First-principles data

single Si vacancy in the near-interface region of HfO₂ on (001)-oriented Si, 4.6 Å into the Si from interface 2, the lower (001) face of Si against HfO2, at a site bonded to 4 Si | r2SCAN (remark: one site in one model; shallow levels aren't counted; a nearby site is lower; a lower state of another sort isn't counted; the defect moves or rebonds away from this site) | stable charge with the Fermi level at the VBM of Si 0.00 e | stable charge with the Fermi level at the CBM of Si -1 e
model 3 of an H-containing O vacancy near the interface of SiO₂ on Si(001), 0.3 Å from interface 1 on the Si side | HISS (remark: one site in one model; shallow levels aren't counted) | stable charge with the Fermi level at the VBM of Si 1 e | stable charge with the Fermi level at the CBM of Si -1 e
single Si vacancy in the near-interface region of Si₄O₅N₂ on (001)-oriented Si, 3.4 Å on the Si side of interface 1, site bonded to 4 Si atoms | HISS (remark: one site in one model; shallow levels aren't counted; a nearby site is lower; a lower state of another sort isn't counted; a broken-symmetry spin state) | stable charge with the Fermi level at the VBM of Si 1 e | stable charge with the Fermi level at the CBM of Si -1 e